Computed values

* Sn at the coincidence interface of Ru(0001) with Ti(0001), substituting for Ru 1.0 Å from the interface plane, one solute atom per 1.01 nm², matched at 16:13 surface cells, rotated by 13.9°, Ti strained by 2.2% and 2.2%: DFT (r2SCAN) (remark: not checked against measurements; an idealized interface, with no sites tried inside the Ti) segregation energy relative to a substitutional site in bulk Ru (negative = favorable segregation) -0.54 eV
* Cl at the (21-31) twin boundary in hcp Ru, substituting for Ru 0.3 Å from the boundary plane, one solute atom per 0.93 nm²: DFT (r2SCAN) (remark: this method missed its lab check) segregation energy relative to a substitutional site in bulk Ru (negative = favorable segregation) -2.02 eV